First-principles data

| crystal | case | method | remark | core-level Zr 3d5/2 binding energy (from the vacuum level of the adsorbate-free surface, calibrated to one measured line) [eV] |
|---|---|---|---|---|
| clean m-ZrO2(001) | surface Zr atom (bonded to 6 O; 0.9 Å below the adsorbate-free surface's top heavy atom) beside reacted EtOH (split into C2H5O (on Zr) and H (on O)), surface coverage 0.93 nm⁻² | HSE06 ΔSCF on r2SCAN+rVV10 geometries | its lab check passed, but had no case like this; the surface is metastable, as it has a lower form; its calibration, in a metal, may not carry over; other products may be lower; less sure for a transition metal in a compound | 187.39 |